At the DFT (r2SCAN) level, cubic TaInO3 in #221 shows a ΔEf of -2.3 eV per atom.